{"compound": "thermal atomic layer deposition of TiSi2 on the Si-terminated C49-TiSi2(021) surface, indexed with a < c < b, from TiI4, followed by SiH4 and then H2", "system": "doses: 10 Pa for 2 s then 100 Pa for 10 s then 100 Pa for 10 s, with 5 s purges", "method": "a mean-field microkinetic model on r²SCAN+rVV10//rev-vdW-DF2 (worse than guessing on published processes)", "remark": "this model missed its lab check; some by-products' volatility is assumed; no growth of TiSi2; that may be false, as this functional puts deposition too far uphill", "net per-cycle Si growth at 200 °C [atoms/nm²]": 0.0056}